r²SCAN run on N on O's site with added H near the interface of amorphous Al2O3 on β-Ga2O3(-201), 1.1 Å into the β-Ga2O3 from interface 1 (remark: one site in one model; a metastable level in HSE06; the passivant doesn't stay bonded at the defect; its depth differs with its charge; the same calculation in HSE06 missed its lab check) finished: (+1/0) charge transition level above the VBM of β-Ga₂O₃ = 0.34 eV
HISS run on near-interface V_O–H defect in the a-SiO₂/β-Ga₂O₃(-201) stack, distance into β-Ga₂O₃ from interface 1: 1.0 Å (remark: one site in one model; a metastable level in HSE06; the passivant doesn't stay bonded at the defect; its depth differs with its charge; the same calculation in HSE06 missed its lab check) finished: (+2/+1) charge transition level above the VBM of β-Ga₂O₃ = 1.63 eV